## B$_{2}$CoFe (space group Pmn2$_{1}$, #31)
PBEsol results
net moment: 0.3 μB/atom

## NaCl-type InP, neutral In$_{\mathrm{P}}$, supercell of 32 atoms
PBEsol results
density of states within about 0.4 eV of the Fermi level: 0.383 states/eV per atom